DFT results

crystal & symmetry & method & remark & energy of mixing from Ag3NbSe3Te and Ag3SbSe3Te in the R3m structure [meV/atom] \\
\hline
Ag$_{6}$NbSbSe$_{6}$Te$_{2}$ & R3m, rhombohedral & N12-SX & doubtful: it includes the strain energy of another functional's geometry & -1.441 \\